DFT results

We ran DFT (PBEsol) on chalcopyrite AgGaS2 [I-42d] (+3% uniaxial strain along [100], other dimensions held) and found that its calculated energy gap is 0.87 eV. Experimentally, unstrained AgGaS2 (chalcopyrite, I-42d) has a band gap of 2.64 eV.
We ran HSE06 hybrid DFT on Li3UO4 [Pmmm, orthorhombic] (remark: doubtful) and found that its calculated energy gap is 2.78 eV.
We ran HSE06 hybrid DFT on MgNiO2 [P4/mmm, tetragonal] and found that its calculated energy gap is 3.05 eV.
When Ge3Si6C [Imm2, orthorhombic] is calculated with DFT (PBEsol), the calculated energy gap is 0.00 eV.